crystal  symmetry  system  theory  remark  result
nonpolar o-phase (Pbcn) HfO2 (100) film with 6 layers of metal ions and vacuum on both sides  -  indices based on a 4.9 × 5.7 × 5.2 Å unit cell, -1.5% in-plane biaxial strain, no adsorbates  PBEsol on r2SCAN+rVV10 geometries  not checked against measurements; it may have no barrier to the lower form; only metastable  specific surface energy (mean of both faces, relative to the equally strained crystal) 2.06 J/m2; ΔE vs. unstrained bulk m-phase (P21/c) 759.2 meV per cation; vacuum-level difference ΔE_vac between the two sides (absolute value) 0.00 eV
amorphous InGaZnO4 surface at a coverage of 6.9 OH per nm²  -  C atom (bonded to 3 H and In; C-In 2.20 Å) of intact adsorbed (3-dimethylaminopropyl)dimethylindium, adsorbed at an areal density of 0.86/nm²  PBEsol ΔSCF on r2SCAN+rVV10 geometries  its lab check passed, but had no case like this; one small patch, and a learned potential made the glass; the surface is metastable, as it has a lower form; partly dissociated, with a bond stretched by over 18%; a bond of the surface opens  C 1s core ionization energy (relative to the vacuum level of the surface with no adsorbate, calibrated using one experimental peak) 288.38 eV
gas-phase abstraction Ru(CH3)Cp(CO)2 + CH3 → Ru(CH2)Cp(CO)2 + CH4  -  -  ωB97X-D3(BJ)  -  internuclear separation of the reacting C–H bond in the first reactant 1.10 angstrom; Mayer bond index for the C-H bond that reacts in the first reactant 0.96; Ru Hirshfeld charge (first reactant) 0.33 e; q_Hirshfeld(C) at the reaction site in the first reactant -0.25 e
Ta  P4_2/mnm, #136  substitutional Ir impurity, lowest-energy inequivalent site  r2SCAN  -  Ir Bader charge -2.23 e; Ir magnetic moment 0 Bohr magnetons; defect relaxation volume -5.6 Å^3; shortest iridium-tantalum distance 2.65 angstrom
wurtzite ZnO  P6_3mc, #186  Zn-site Sr, neutral, defect concentration 1 × 10²⁰ cm⁻³  HSE06 (partly with r2SCAN force constants) + T-matrix and Boltzmann transport  the same calculation in r2SCAN missed its lab check; the longest shear waves are probably too slow  average phonon-defect scattering rate at 0.5 THz due to the mass difference only 0.0013 ns⁻¹; average phonon-defect scattering rate at 1 THz due to the mass difference only 0.020 ns⁻¹
bare Cu2O(111)  -  C atom (in C2H5; bonded to 2 H and C, and to O of the surface) of reacted ZnEt2 (split into C2H5Zn (on Cu and O) and C2H5O (with O from the slab, with no bond to the surface)), coverage 0.81 per nm²  r2SCAN+rVV10  another termination may be more stable; the surface is metastable, as it has a lower form; includes a rearrangement of the slab; other products may be lower  internuclear distance of the carbon-hydrogen bond 1.10 angstrom; C-C bond distance 1.51 angstrom; adsorbate–surface C–O bond length 1.44 angstrom; vertical position with respect to the top non-H surface atom prior to adsorption 2.0 angstrom
V_S–NH complex near the a-SiO2/monolayer MoS2 interface  -  interface 1, 1.5 Å deep in the monolayer MoS2  HISS  one site in one model; a nearby site is lower; a lower state of another sort isn't counted; includes a wider rearrangement of the stack; not checked against measurements  binding energy (positive if bound) relative to a free NH radical (Fermi level at the CBM of monolayer MoS2) 5.18 eV
interstitial C near the interface of amorphous HfO2 on amorphous InGaZn4O7  -  0.4 Å into the amorphous HfO2 from interface 2, bonded to 3 O at charge +4, bonded to 2 O + 1 Zn at charge +2, Fermi level at the VBM of amorphous InGaZn4O7, against graphite  HSE06  one site in one model; not converged with the cell's size; its depth differs with its charge; not checked against measurements  E_form(q = +4) -9.47 eV
wurtzite AlN  P63mc  C on N's site next to S on N's site, charge +1, spin 1/2, about Cs symmetry, nucleus: Al with 3 N at 1.88 to 1.90 Å and 1 C at 1.94 Å, 1.94 Å from the atom with the most spin, mean of 2 alike  HSE06  the isotropic part lacks core polarization  principal ²⁷Al hyperfine coupling of smallest magnitude -26.1 MHz; aluminum-27 A-tensor principal value ranked second by magnitude -27.2 MHz; largest-magnitude principal value of the ²⁷Al hyperfine tensor -27.7 MHz
SiH3CH3* dissociating to SiH2CH3* + H* on Ni/Si-terminated NiSi(111) at 1.9 acac/nm²  -  1.54 nm² cell, acac: acetylacetonate  harmonic transition-state theory on rev-vdW-DF2  this method missed its lab check on clean surfaces' barriers  log10 k_fwd (s⁻¹) at 200 °C 9.8; log10 k_fwd (s⁻¹) at 300 °C 10.1; log10 k_fwd (s⁻¹) at 400 °C 10.3; common logarithm of the rate constant of the back reaction in s⁻¹ per site, at 300 °C and unit coverages 2.5; log10 of the reactive sticking coefficient at 300 °C, neglecting site blocking by the layer -2.0
cyclo[CH2CH2CHCHCH] adsorbed on Si/Ti-terminated Ti5Si3(0001)  -  -  rev-vdW-DF2  the program warned about an electronic state  Bader net charge Q_ads -1.24 e; work function shift on adsorption at 1 adsorbate per 1.44 nm² -0.43 eV; highest harmonic vibrational frequency of the adsorbate 3045 cm⁻¹
O vacancy near the interface of amorphous Al2O3 on one-layer WSe2  -  a-Al2O3 side, 4.3 Å from interface 2, site with 3 Al nearest neighbors  HISS  one site in one model; one charge is only metastable; includes a wider rearrangement of the stack; the defect moves or rebonds away from this site; not converged with the cell's size; a lower structure may be missing; the same calculation in HSE06 missed its lab check  E_t − E_V (+2/+1, ML WSe2) 3.31 eV; E_t − E_V (+2/0, ML WSe2) 2.36 eV